Simulation summary

formula  case  theory  smallest distance between an zinc atom and any silicon atom [Å]  q_Bader(Zn solute) [e]  grain boundary expansion relative to the clean boundary, measured along the boundary normal [Å]
symmetric [1-10] tilt grain boundary on the (112) plane of C11b MoSi2 containing Zn in place of Mo  with 2.44 solute atoms per square nanometre  r²SCAN  2.60  0.41  0.14